Computed values

monoclinic Hf3S4Te2 (C2/m), sheet, 2L by r²SCAN+D3(BJ) → work function 5.06 eV
Ti5In4 intermetallic, (110) film, thickness ≈ 7 Å, Pb substituted for the outermost In by hybrid DFT (HSE06) → work function 4.31 eV
tetragonal IrCo8 intermetallic (I4/mmm), (001) surface plane, 5.3 Å thick film by HSEsol (remark: doubtful: the cells may be in different spin or electronic states, so their differences needn't come from the stated change) → work function 4.48 eV
WRuO4 (Cmmm), (010) surface, 10.3 Å film by DFT (PBEsol) → work function 5.25 eV